1. Dy2SeS (#160): r2SCAN bulk modulus K 93 GPa
2. BiPtTe (P213): r2SCAN bulk modulus K 95 GPa
3. Sr-Ni-Cu compound SrNi4Cu8 (#139): r2SCAN bulk modulus K 129 GPa
4. Li2C2O2N8·4H2O (#2): r²SCAN+D4 bulk modulus K 29 GPa
5. Y4Sb3Se (#65): r²SCAN+rVV10 bulk modulus K 69 GPa
6. lithium platinum oxide Li2PtO2 (#71): r2SCAN bulk modulus K 103 GPa
7. PbBiO(PO4) (P-1): r2SCAN bulk modulus K 45 GPa
8. Y-Cu-Ga compound YCu2Ga3 (#12): r²SCAN+rVV10 bulk modulus K 107 GPa
9. Tb-Mo-Al compound TbMo2Al4 (#139): r2SCAN bulk modulus K 141 GPa
10. ruthenium aluminum boride Ru4Al3B2 (#123): r2SCAN bulk modulus K 241 GPa
11. CuSbTe (#12): r²SCAN+rVV10 bulk modulus K 26 GPa
12. Bi2O6S (#15): r²SCAN+rVV10 bulk modulus K 110 GPa
13. YTa3N6 (Ia-3): r2SCAN bulk modulus K 212 GPa
14. silver zinc indium telluride AgZn2InTe4 (#82): r²SCAN+rVV10 bulk modulus K 49 GPa
15. Cu2ZnSiTe2Se2 (C2): r2SCAN bulk modulus K 62 GPa
16. radium rhodium boride Ra5Rh14B10 (#69): r2SCAN bulk modulus K 164 GPa
17. erbium tantalum oxide ErTa7O19 (#188): r2SCAN bulk modulus K 202 GPa
18. Sc2SeS2 (#12): r2SCAN bulk modulus K 59 GPa
19. thallium zirconium telluride TlZrTe2 (#164): r2SCAN bulk modulus K 39 GPa
20. TiW23Rh48 (Pm): r2SCAN bulk modulus K 307 GPa
21. BiSr4AsO (#107): r²SCAN+rVV10 bulk modulus K 45 GPa
22. Au3Tl3P2 (R-3m): r²SCAN+rVV10 bulk modulus K 39 GPa
23. α-As2Se3: r²SCAN+rVV10 bulk modulus K 21 GPa; vs measured: As2Se3 (amorphous): bulk modulus = 14.37 GPa (298 K, adiabatic)
24. titanium vanadium oxide Ti2VO4 (#15): r²SCAN+U bulk modulus K 173 GPa
25. In2BiP (I-42d): r²SCAN+rVV10 bulk modulus K 51 GPa
26. W3Mo (Fm-3m): r²SCAN+rVV10 bulk modulus K 315 GPa
27. Hf8C2N3 (#12): r2SCAN bulk modulus K 201 GPa
28. calcium gallium telluride CaGa2Te4 (#97): r²SCAN+rVV10 bulk modulus K 32 GPa
29. calcium aluminum chromium fluoride Ca8AlCr7F40 (#2): r²SCAN+U bulk modulus K 76 GPa
30. ZnCu2GeTeS3 (#8): r2SCAN bulk modulus K 73 GPa
31. Ta-Pt compound TaPt3 (#59): r2SCAN bulk modulus K 284 GPa
32. Mn4Co5Ga (C2/m): r2SCAN bulk modulus K 200 GPa